{"formula": "quartz-type aluminium arsenate", "xc": "diffusion Monte Carlo on cohesion (with LDA's fixed nodes, against r2SCAN)", "correction by diffusion Monte Carlo to the cohesive energy [eV per atom]": 0.05}
{"formula": "AsB₃O₆", "sg": "R3, #146", "xc": "diffusion Monte Carlo on cohesion (with LDA's fixed nodes, against r2SCAN+rVV10)", "correction by diffusion Monte Carlo to the cohesive energy [eV per atom]": -0.11}
{"formula": "O₁₃Y₂Zr₅", "sg": "P1, #1", "xc": "diffusion Monte Carlo on cohesion (with LDA's fixed nodes, against r2SCAN)", "correction by diffusion Monte Carlo to the cohesive energy [eV per atom]": 0.10}
{"formula": "ClF₆K", "sg": "R3̄, #148", "xc": "diffusion Monte Carlo on cohesion (with LDA's fixed nodes, against r2SCAN)", "correction by diffusion Monte Carlo to the cohesive energy [eV per atom]": -0.27}
{"formula": "MgB4", "sg": "Pnma", "xc": "diffusion Monte Carlo on cohesion (with LDA's fixed nodes, against r2SCAN)", "correction by diffusion Monte Carlo to the cohesive energy [eV per atom]": -0.18}
{"formula": "cubic arsenic(III) oxide", "xc": "diffusion Monte Carlo on cohesion (with LDA's fixed nodes, against r2SCAN)", "correction by diffusion Monte Carlo to the cohesive energy [eV per atom]": -0.02}
{"formula": "AlF3", "sg": "Cmcm", "xc": "diffusion Monte Carlo on cohesion (with LDA's fixed nodes, against r2SCAN)", "correction by diffusion Monte Carlo to the cohesive energy [eV per atom]": 0.05}
{"formula": "CCl₃Cs₄NO", "sg": "I4mm, #107", "xc": "diffusion Monte Carlo on cohesion (with LDA's fixed nodes, against r2SCAN)", "correction by diffusion Monte Carlo to the cohesive energy [eV per atom]": 0.06}